DFT results

a-GaZnO (Ga:Zn = 5:1), Ga atom (with a share of the trapped electrons; neighbours O at 1.88, 1.95, 2.03 and 2.09 Å; nearest metal Ga at 2.41 Å; 2.56 Å from the defect) at interstitial H (charge -1; as a hydroxyl; nearest metals Ga at 2.4 Å, Ga at 2.6 Å, Ga at 2.7 Å, Zn at 3.0 Å and Ga at 3.2 Å) by LAK ΔSCF on r²SCAN geometries (remark: not checked against measurements; a learned potential made the glass; metals trap two of the electrons; without the cell's charged background, about 0.2 eV higher per unit of positive charge) => core-level Ga 2p binding-energy shift (relative to its element's mean in the defect-free film) -0.60 eV